orthorhombic MnCuCs<sub>2</sub>I<sub>3</sub>Cl<sub>3</sub> (Fmm2)
functional: r²SCAN+rVV10
remark: doubtful: the cell and its end members may not have kept one structure
energy of mixing from Cs2CuMnCl6 and Cs2CuMnI6 in the I4/mmm structure: 21.60 meV/atom